r2SCAN + SOC gives Ca2Zn2Sb3 [C2/m] a spin-splitting energy ΔE (VB) of 0.00 meV, a valence-band spin-splitting strength αv of 0.00 eV Å, a CB spin splitting of 0.00 meV and a conduction-band spin-splitting coefficient α of 0.00 eV Å.
r2SCAN + SOC gives Sr2Pb(OH)8 [P21/c] a spin-splitting energy ΔE (VB) of 0.00 meV, a valence-band spin-splitting strength αv of 0.00 eV Å, a CB spin splitting of 0.00 meV and a conduction-band spin-splitting coefficient α of 0.00 eV Å.
r2SCAN + SOC predicts that SrTiGeO5 [P21/c] has a spin-splitting energy ΔE (VB) of 0.00 meV, a valence-band spin-splitting strength αv of 0.00 eV Å, a CB spin splitting of 0.00 meV and a conduction-band spin-splitting coefficient α of 0.00 eV Å.
r2SCAN + SOC predicts that Ba2CaWO6 [R-3] has a spin-splitting energy ΔE (VB) of 0.00 meV, a valence-band spin-splitting strength αv of 0.00 eV Å, a CB spin splitting of 0.00 meV and a conduction-band spin-splitting coefficient α of 0.00 eV Å.
r2SCAN + SOC predicts that C11H10N2O3S [P-1] has a spin-splitting energy ΔE (VB) of 0.00 meV, a valence-band spin-splitting strength αv of 0.00 eV Å, a CB spin splitting of 0.00 meV and a conduction-band spin-splitting coefficient α of 0.00 eV Å.
r2SCAN + SOC predicts that CsAgHgSe2 [Cmme] has a spin-splitting energy ΔE (VB) of 0.00 meV, a valence-band spin-splitting strength αv of 0.00 eV Å, a CB spin splitting of 0.00 meV and a conduction-band spin-splitting coefficient α of 0.00 eV Å.
r2SCAN + SOC predicts that RbRaNbS4 [P21/m] has a spin-splitting energy ΔE (VB) of 0.00 meV, a valence-band spin-splitting strength αv of 0.00 eV Å, a CB spin splitting of 0.00 meV and a conduction-band spin-splitting coefficient α of 0.00 eV Å.
r2SCAN + SOC predicts that Li2InSbS4 [P2/m] has a spin-splitting energy ΔE (VB) of 0.00 meV, a valence-band spin-splitting strength αv of 0.00 eV Å, a CB spin splitting of 0.00 meV and a conduction-band spin-splitting coefficient α of 0.00 eV Å.
r2SCAN + SOC gives Fr2TlLaI6 [Fm-3m] a spin-splitting energy ΔE (VB) of 0.00 meV, a valence-band spin-splitting strength αv of 0.00 eV Å, a CB spin splitting of 0.00 meV and a conduction-band spin-splitting coefficient α of 0.00 eV Å.
r2SCAN + SOC predicts that Ga6(BO3)5F3 [P63/m] has a spin-splitting energy ΔE (VB) of 0.00 meV, a valence-band spin-splitting strength αv of 0.00 eV Å, a CB spin splitting of 0.00 meV and a conduction-band spin-splitting coefficient α of 0.00 eV Å.
r2SCAN + SOC gives Ba2TiTe4 [P21/m] a spin-splitting energy ΔE (VB) of 0.00 meV, a valence-band spin-splitting strength αv of 0.00 eV Å, a CB spin splitting of 0.00 meV and a conduction-band spin-splitting coefficient α of 0.00 eV Å.
r2SCAN + SOC predicts that TlLaTeS [R-3m] has a spin-splitting energy ΔE (VB) of 0.00 meV, a valence-band spin-splitting strength αv of 0.00 eV Å, a CB spin splitting of 0.00 meV and a conduction-band spin-splitting coefficient α of 0.00 eV Å.